Computed values

| Formula | Case | Method | Remark | ¹⁷O C_Q [MHz] | Asymmetry parameter η of the electric field gradient tensor |
|---|---|---|---|---|---|
| amorphous form of InGaZnO₄ | O atom (bonded to 3 In and 1 Ga; 3.07 Å from the defect) at interstitial H (charge -1; as H on metal; nearest metals In at 1.8 Å, In at 1.8 Å, Ga at 2.7 Å, Ga at 3.1 Å and In at 3.2 Å) | r²SCAN | such values missed their lab check; a learned potential made the glass; usually not the lowest form at this charge | 1.69 | 0.80 |